Simulation summary

Q: What does hybrid DFT (HSE06) give for Ti5Cd (space group P2/m, no. 10)?
A: The volume per atom is 18 A^3/atom.

Task: estimate the r2SCAN+D3(BJ)-ATM result for RbLi2YCl6 (space group R-3, no. 148) (under an applied pressure of 2 GPa) (remark: without LO-TO splitting).
Answer: top zone-centre optical mode 346 cm-1

Q: What does DFT (r2SCAN) give for NiTa (space group P4/nmm, no. 129) (remark: without LO-TO splitting)?
A: The top zone-centre optical mode is 226 cm-1.

Q: What does DFT-PBEsol give for BaScSiF (space group P4/nmm)?
A: The c33 is 49.55 GPa, the c44 is 22.38 GPa, the Hill-averaged Poisson ratio is 0.274, the longitudinal wave velocity of the polycrystalline aggregate is 4.393 km s⁻¹, the vt (polycrystal) is 2.450 km s⁻¹ and the Debye characteristic temperature from elastic data is 280.6 K.